HSE predicts that the neutral O vacancy in ordered Mg0.5Zn0.5O in I41/amd (O-rich) has a formation energy of 5.43 eV.
r2SCAN+rVV10 predicts that brannerite-type magnesium metavanadate has a bulk elastic modulus of 93 GPa.
HSE gives ordered MgSe0.5S0.5 in P4/mmm a calculated smallest valence-to-conduction band separation at the same k-point of 3.21 eV and a calculated electronic band gap E_g with SOC included of 3.00 eV.
r²SCAN gives ScZrOs2 in Fm-3m a formation energy of -0.55 eV atom⁻¹.
r²SCAN predicts that Mo6ZnP in Pm-3 has a shear elastic modulus of 127 GPa and a modulus of elasticity of 327 GPa.
r²SCAN gives a (101)-oriented LuB2C2 surface in P4/mbm a specific surface energy of 1.92 J/m².
r²SCAN predicts that Cs3P7 in Cm has a bulk elastic modulus of 12 GPa.
r²SCAN gives K9Al3H4F14 in P21/c a mass density of 2.53 g/cm3, a ΔE vs. competing phases of 13 meV/atom and a cohesion energy of 4.07 eV atom⁻¹.
DD-r2SCANH predicts that CaTi2O5 in Pnma has a calculated bandgap energy of 6.65 eV.
r2SCAN+rVV10 gives a (11-20)-oriented ordered Na1.5Li1.5Sb surface in P3m1 a specific surface energy of 0.56 J/m².
r²SCAN gives CsZr14S12 in Cmmm a shear elastic modulus of 37 GPa and a modulus of elasticity of 96 GPa.
r2SCAN0 gives Ba7Ca8SnO16 in Pmn21 a mass density of 4.91 g/cm3 and a ΔE vs. competing phases of 98 meV/atom.